Computed values

DFT-PBEsol predicts that ordered Zn0.5Cd0.5SnP1.5As0.5 (P1) (-1% biaxial strain parallel to (001)) has a strain energy Es of 1.395 meV atom⁻¹ and a mean in-plane normal stress in the tension-positive convention of -0.930 GPa.

DFT-r2SCAN predicts that lanthanum orthotantalate (I41/a) (+1.2% biaxial strain parallel to (001)) has a strain energy Es of 3.175 meV atom⁻¹ and a mean in-plane normal stress in the tension-positive convention of 2.933 GPa.

PET-OMat-S (machine-learned potential) predicts that ordered Mg0.25Hg0.5Zn0.25Te (P3m1) (under +1.12% shear between [11-20] and [0001]) has a strain energy Es of 0.163 meV atom⁻¹ and a σ_shear of 0.137 GPa.

DFT-PBEsol gives LiHfIrGe (lithium hafnium iridium germanide) (F-43m) (under +3% shear between [001] and [110]) a strain energy Es of 4.554 meV atom⁻¹ and a σ_shear of 3.280 GPa.

TM gives ordered In0.2Al0.8Sb0.2As0.8 (Imm2) (+1.5% biaxial strain in (001), no Poisson relaxation) a strain energy Es of 5.138 meV atom⁻¹ and a mean in-plane normal stress in the tension-positive convention of 2.149 GPa.

DFT-r2SCAN predicts that Lu2PdAg (P4/mmm) (+1.5% uniaxial strain along [110], other dimensions held) has a strain energy Es of 2.128 meV atom⁻¹ and a uniaxial stress (tension positive) of 2.132 GPa.

BEEF-vdW gives ordered MgS0.2Se0.8 (I4/mmm) (-0.75% biaxial strain parallel to (001)) a strain energy Es of 0.982 meV atom⁻¹ and a mean in-plane normal stress in the tension-positive convention of -1.026 GPa.

MS-PBEl gives GaBP2 (P3m1) (ε_[1-100] = +1%, uniaxial) (remark: doubtful: the cell may not be fully relaxed) a strain energy Es of 0.679 meV atom⁻¹ and a uniaxial stress (tension positive) of 1.636 GPa.